1. gas-phase dissociation YCl2(NEtMe)⁺ (rearranged) → YCl2⁺ + NEtMe: ωB97M-V//ωB97X-D3(BJ) (remark: not checked against measurements) dissociation energy (T = 0 K) 2.66 eV
2. O⁻ formation from gas-phase TeO₂F⁻ by neutral loss of TeOF: ωB97M-V//ωB97X-D3(BJ) (remark: not checked against measurements) dissociation energy (T = 0 K) 5.31 eV
3. gas-phase dissociation Ti(NH2)(NMe2)⁺ → Ti(NH2) + NMe2⁺: ωB97M-V//ωB97X-D3(BJ) (remark: not checked against measurements; unsure, as CCSD(T) disagrees; a ground state's spin is unsure; the ion is taken intact, though it has a lower isomer) dissociation energy (T = 0 K) 6.30 eV
4. gas-phase fragmentation of the RuOCl₂⁻ anion to RuCl₂⁻ and atomic oxygen: ωB97M-V//ωB97X-D3(BJ) (remark: not checked against measurements; unsure, as CCSD(T) disagrees) dissociation energy (T = 0 K) 4.40 eV
5. gas-phase dissociation BCl3(NMe3)⁺ (in loosely held pieces) → BCl2(NMe3) + Cl⁺: ωB97M-V//ωB97X-D3(BJ) (remark: not checked against measurements) dissociation energy (T = 0 K) 9.26 eV
6. gas-phase dissociation Ir(allyl)(CO)2⁺ → Ir(CO)2⁺ + allyl: ωB97M-V//ωB97X-D3(BJ) (remark: not checked against measurements; a ground state's spin is unsure) dissociation energy (T = 0 K) 4.00 eV
7. the gas-phase dissociation iPrCp⁻ → C8H10⁻ (SMILES CC(C)C1=CC=C[C]1) + H, parent molecule: isopropylcyclopentadienyl radical: ωB97M-V//ωB97X-D3(BJ) (remark: not checked against measurements) dissociation energy (T = 0 K) 4.90 eV
8. gas-phase dissociation GaCl3(SMe2)⁺ (in loosely held pieces) → GaCl2(SMe2)⁺ + Cl: ωB97M-V//ωB97X-D3(BJ) (remark: not checked against measurements) dissociation energy (T = 0 K) 1.55 eV
9. gas-phase dissociation CF3CH2CF3⁻ (rearranged) → CF3CHCF3⁻ + H, parent molecule: 1,1,1,3,3,3-hexafluoropropane: ωB97M-V//ωB97X-D3(BJ) (remark: not checked against measurements; the ion is at best metastable) dissociation energy (T = 0 K) 1.28 eV
10. gas-phase Cl atom loss from GeCl⁺ to form Ge⁺: ωB97M-V//ωB97X-D3(BJ) (remark: not checked against measurements) dissociation energy (T = 0 K) 4.42 eV
11. H⁻ formation from gas-phase RhH₃⁻ by neutral loss of RhH₂: ωB97M-V//ωB97X-D3(BJ) (remark: not checked against measurements) dissociation energy (T = 0 K) 2.59 eV
12. gas-phase dissociation SiMeF⁺ → SiMe⁺ + F: ωB97M-V//ωB97X-D3(BJ) (remark: not checked against measurements) dissociation energy (T = 0 K) 4.38 eV
13. gas-phase dissociation WCl5(SMe)⁺ (rearranged) → WCl5⁺ + SMe: ωB97M-V//ωB97X-D3(BJ) (remark: not checked against measurements) dissociation energy (T = 0 K) 1.60 eV
14. gas-phase dissociation TiCl3(StBu)⁻ → TiCl3⁻ + StBu: ωB97M-V//ωB97X-D3(BJ) (remark: not checked against measurements; far from the other functionals) dissociation energy (T = 0 K) 3.21 eV
15. the gas-phase dissociation MoO2S⁻ → MoOS + O⁻: ωB97M-V//ωB97X-D3(BJ) (remark: not checked against measurements; unsure, as CCSD(T) disagrees) dissociation energy (T = 0 K) 7.69 eV
16. AlCl₂(OH)⁻(g) → AlCl₂⁻(g) + OH(g): ωB97M-V//ωB97X-D3(BJ) (remark: not checked against measurements) dissociation energy (T = 0 K) 3.83 eV
17. the gas-phase dissociation (CF3)2CO⁻ → CF3C(O)CF2⁻ + F, parent molecule: hexafluoroacetone: ωB97M-V//ωB97X-D3(BJ) (remark: not checked against measurements) dissociation energy (T = 0 K) 3.79 eV
18. gas-phase dissociation ZnMe(NC4H8)⁻ → ZnMe⁻ + NC4H8, ligand: pyrrolidino: ωB97M-V//ωB97X-D3(BJ) (remark: not checked against measurements; the ion is at best metastable) dissociation energy (T = 0 K) 1.80 eV
19. gas-phase fragmentation of the AuF₂⁻ anion to AuF⁻ and atomic fluorine: ωB97M-V//ωB97X-D3(BJ) (remark: not checked against measurements; includes a large, rough spin-orbit shift) dissociation energy (T = 0 K) 5.17 eV
20. the gas-phase dissociation B(SiH3)Cl2⁺ → B(SiH3)Cl + Cl⁺: ωB97M-V//ωB97X-D3(BJ) (remark: not checked against measurements) dissociation energy (T = 0 K) 8.41 eV
21. gas-phase dissociation InMe(OSiMe3)⁻ → InMe + OSiMe3⁻: ωB97M-V//ωB97X-D3(BJ) (remark: not checked against measurements) dissociation energy (T = 0 K) 1.70 eV
22. gas-phase dissociation GaH3(SMe2)⁻ (in loosely held pieces) → GaH2(SMe2)⁻ (as loosely held pieces) + H: ωB97M-V//ωB97X-D3(BJ) (remark: not checked against measurements; the ion is at best metastable; a dipole-bound anion wouldn't show in this basis) dissociation energy (T = 0 K) 2.43 eV
23. O⁻ formation from gas-phase PO₂H⁻ by neutral loss of P(O)H: ωB97M-V//ωB97X-D3(BJ) (remark: not checked against measurements) dissociation energy (T = 0 K) 5.43 eV
24. gas-phase dissociation AsHMe⁻ → AsMe + H⁻: ωB97M-V//ωB97X-D3(BJ) (remark: not checked against measurements) dissociation energy (T = 0 K) 3.01 eV